First-principles data

An O atom (bonded to 2 In and 1 Ga; 3.01 Å from the defect) at an O vacancy holding two H (charge 0; as two H on metals; the missing O was bonded to 3 In and 1 Zn; nearest metals In at 1.8 Å, Zn at 2.0 Å, In at 2.2 Å, In at 2.6 Å and Ga at 3.5 Å) in am-InGaZnO$_4$ was studied in LAK on r2SCAN geometries (remark: such values missed their lab check; a learned potential made the glass; includes a lasting rearrangement of the glass), where its ¹⁷O quadrupolar coupling constant C_Q equals 5.47 MHz.